{"formula": "intermetallic Ba2PtAuAl4", "case": "(010)-cut slab, ≈8-Å-thick layer with the outermost Al substituted by In, indices in the ordered crystal's lattice basis", "xc": "DFT-PBEsol", "density of states within about 0.2 eV of the Fermi level [states/eV per atom]": 0.776}
{"formula": "IrAlO4", "sg": "Cmmm", "case": "(100) surface, 12.4 Å film", "xc": "DFT-r2SCAN", "density of states within about 0.2 eV of the Fermi level [states/eV per atom]": 0.452}
{"formula": "intermetallic Pd5Au7", "case": "(100)-cut slab, thickness ≈ 13 Å, indexed as {10-12} in the underlying hexagonal cell, Ag substituted for the outermost Au", "xc": "DFT-r2SCAN", "density of states within about 0.2 eV of the Fermi level [states/eV per atom]": 0.484}
{"formula": "intermetallic SrLaIr2Ga2", "sg": "P-3m1, #164", "case": "(11-20) slab, thickness t = 4.3 Å", "xc": "DFT-HSE06", "remark": "doubtful", "density of states within about 0.2 eV of the Fermi level [states/eV per atom]": 0.540}
{"formula": "intermetallic Nb2ZnAl3", "sg": "P6_3/mmc, #194", "case": "(10-10) slab, thickness t = 13.3 Å", "xc": "r2SCAN+SOC", "density of states within about 0.2 eV of the Fermi level [states/eV per atom]": 0.484}
{"formula": "Ca6Pd2Ge (calcium palladium germanide)", "sg": "P-62m, #189", "case": "(10-10) slab, thickness t = 13.4 Å", "xc": "DFT-HSE06", "density of states within about 0.2 eV of the Fermi level [states/eV per atom]": 0.615}
{"formula": "MgYPd2", "sg": "P4/mmm", "xc": "r2SCAN+D3(BJ)", "density of states within about 0.2 eV of the Fermi level [states/eV per atom]": 0.366, "mean Fermi velocity [10⁵ m/s]": 7.244}
{"formula": "intermetallic Nb2IrPd", "sg": "P4/mmm, #123", "xc": "r2SCAN+rVV10", "density of states within about 0.2 eV of the Fermi level [states/eV per atom]": 0.745, "mean Fermi velocity [10⁵ m/s]": 5.388}
{"formula": "V4AuSiC2", "sg": "P-6m2, #187", "case": "(11-20) slab, thickness t = 7.3 Å", "xc": "DFT-HSE06", "density of states within about 0.2 eV of the Fermi level [states/eV per atom]": 0.483}
{"formula": "HfW2RuO8 (hafnium tungsten ruthenium oxide)", "sg": "Cmm2, #35", "case": "(010) slab, thickness t = 6.9 Å", "xc": "r2SCAN+rVV10", "density of states within about 0.2 eV of the Fermi level [states/eV per atom]": 0.497}
{"formula": "intermetallic TiPtPdAu", "sg": "I-4m2, #119", "case": "(100) slab, thickness t = 5.9 Å", "xc": "DFT-r2SCAN", "density of states within about 0.2 eV of the Fermi level [states/eV per atom]": 0.810}
{"formula": "WP2", "sg": "C2/m", "case": "(010) surface, 6.3 Å film", "xc": "SOGGA", "density of states within about 0.2 eV of the Fermi level [states/eV per atom]": 0.591}
{"formula": "MnAgZn", "sg": "P4/nmm", "case": "(110) surface, 7.9 Å film", "xc": "DFT-HSE06", "density of states within about 0.2 eV of the Fermi level [states/eV per atom]": 0.477}
{"formula": "ScAgSn", "sg": "P-6m2", "case": "(11-20) surface, 4.7 Å film", "xc": "SCAN", "density of states within about 0.2 eV of the Fermi level [states/eV per atom]": 0.934}
{"formula": "Ti6GaN (titanium gallium nitride)", "case": "(11-20)-cut slab, ≈12-Å-thick layer with the outermost Ti substituted by Hf, indices in the ordered crystal's lattice basis", "xc": "DFT-PBEsol", "density of states within about 0.2 eV of the Fermi level [states/eV per atom]": 1.179}
{"formula": "intermetallic FeNi5", "sg": "P4/mmm, #123", "xc": "WC", "density of states within about 0.2 eV of the Fermi level [states/eV per atom]": 1.306, "spin polarisation near the Fermi level [%]": -71.45, "largest spin moment on one atom [μB]": 2.591}